{"formula": "Bi2CuO4", "sg": "P4/ncc", "case": "substitutional platinum impurity at the copper site, 1-in-4 replacement", "xc": "SevenNet-l3i5 (machine-learned potential)", "remark": "not the ground state", "substitution energy [eV]": 0.41}
{"formula": "NiAu2Zn2", "case": "(001) film, about 11 Å thick (on the ordered crystal's own axes), with Li for the outermost Zn", "xc": "LDA", "electronic density of states near the Fermi level (within about 0.2 eV) [states/eV per atom]": 0.404}
{"formula": "Zr3Ti3NiSb2", "sg": "P31m", "case": "neutral antimony antisite on the titanium site, 27-atom supercell, elemental reference states", "xc": "HSE06", "remark": "doubtful: it includes the strain energy of another functional's geometry", "energy of formation [eV]": 0.12}
{"formula": "Pd4Au4Ag", "sg": "I4/mmm", "case": "(100) surface, 4.2 Å film", "xc": "PBEsol", "vacuum work function [eV]": 5.25}
{"formula": "In7Sn3", "sg": "P63mc", "case": "substitutional gallium impurity at the indium site (6-fold site), 1-in-28 replacement", "xc": "HSE06", "substitution energy [eV]": -0.05}
{"formula": "Pt4TiPd3Si2Ge2", "sg": "I4mm", "xc": "r²SCAN", "ΔH_f [eV/atom]": -0.57}
{"formula": "9R-BaRuO3", "sg": "R-3m", "case": "Ca substituting for Ba (site 2 of 2), 1 in 6", "xc": "PET-OMAD-S (machine-learned potential)", "substitution energy [eV]": 0.59}
{"formula": "Pd5Au", "sg": "C2/m", "xc": "PBEsol", "elastic Debye temperature θ_D [K]": 265.0}